{"compound": "TiSn4Se10", "space_group": "P-3m1", "system": "neutral H interstitial, 45-atom cell", "method": "r²SCAN+D3(BJ)", "max. displacement of host atoms [Å]": 0.315}